DFT results

With r²SCAN+rVV10, we obtain for the Zn_Ti defect in α-Ti (site fraction 1/36) a substitution energy of -0.3 eV.

Calculations on the Sb_Se defect in rhombohedral CuGePSe (R3m, rhombohedral) (site fraction 1/13) with SevenNet-0 (machine-learned potential) yield a substitution energy of 1.0 eV.

Calculations on orthorhombic CaPdIn2(001) surface (Cmcm, orthorhombic) (11.6 Å thick layer) with HSE03 (remark: doubtful: it includes the strain energy of another functional's geometry) yield an E_surf of 1.1 J m-2.

Calculations on the H_O defect (site 4 of 4) in orthorhombic Al2SiO5 (Pnnm, orthorhombic) (site fraction 1/20) with GGA-PBEsol yield a substitution energy of 7.2 eV.